Computed values

AlZnY$_{2}$ (P4/mmm, no. 123), neutral Y-on-Al antisite, pure-element reservoirs, 32-atom supercell | r2SCAN+SOC (remark: doubtful: it includes the strain energy of another functional's geometry) | E$_{form}$: 2.02 eV
Mo$_{2}$NbTa (Pmmm, no. 47), neutral Ta-on-Mo antisite (next to 4 Mo and 4 Ta), pure-element reservoirs, 32-atom supercell | DFT (PBEsol) | E$_{form}$: 0.09 eV
Al$_{8}$Sc$_{3}$La (Cm, no. 8), neutral La-on-Sc antisite (next to 12 Al and 4 Sc), pure-element reservoirs, 36-atom supercell | r2SCAN+SOC (remark: doubtful: it includes the strain energy of another functional's geometry) | E$_{form}$: 0.48 eV
Cd6HgTe7 (R3m), neutral Cd-on-Te antisite (site 2 of 7), 42-atom cell, from the pure elements | r2SCAN+D4 (remark: doubtful: it includes the strain energy of another functional's geometry) | E$_{form}$: 3.38 eV
Sc$_{2}$BaSe$_{4}$O$_{12}$ (P$\bar{1}$, no. 2), neutral Sc interstitial, pure-element reservoirs, 38-atom supercell | HSE06 hybrid DFT | E$_{form}$: -2.48 eV
Ru$_{2}$TaTi$_{3}$ (P4/mmm, no. 123), neutral Ta-on-Ru antisite, pure-element reservoirs, 24-atom supercell | r2SCAN meta-GGA | E$_{form}$: 2.60 eV
Al$_{2}$In$_{5}$N$_{2}$P$_{5}$ (Imm2, no. 44), neutral In-on-Al antisite (next to 4 P), pure-element reservoirs, 28-atom supercell | DFT (PBEsol) | E$_{form}$: 0.88 eV
In$_{6}$NPSb$_{4}$ (Pmm2, no. 25), neutral vacant In site (next to 1 N), pure-element reservoirs, 24-atom supercell | PET-OMAD-S (machine-learned potential) | E$_{form}$: 2.42 eV
AgPdLa$_{2}$Ge$_{2}$ (P$\bar{6}$m2, no. 187), neutral vacant Pd site, pure-element reservoirs, 24-atom supercell | HSE06 hybrid DFT (remark: doubtful: it includes the strain energy of another functional's geometry) | E$_{form}$: 2.03 eV
Al$_{3}$GaAs$_{4}$ (P3m1, no. 156), neutral Al-on-As antisite (site 4 of 4), pure-element reservoirs, 32-atom supercell | DFT-LDA (remark: doubtful: it includes the strain energy of another functional's geometry) | E$_{form}$: 3.21 eV
V7Ru (Im-3m), neutral Ru vacancy, 32-atom cell, Ru-rich | HSE06 hybrid DFT (remark: doubtful: it includes the strain energy of another functional's geometry) | E$_{form}$: 4.81 eV
Ni$_{9}$W$_{4}$ (R$\bar{3}$m, no. 166), neutral vacant W site (16-fold site), nickel-rich, 52 atoms/cell | HSE06 hybrid DFT (remark: doubtful: it includes the strain energy of another functional's geometry) | E$_{form}$: 3.86 eV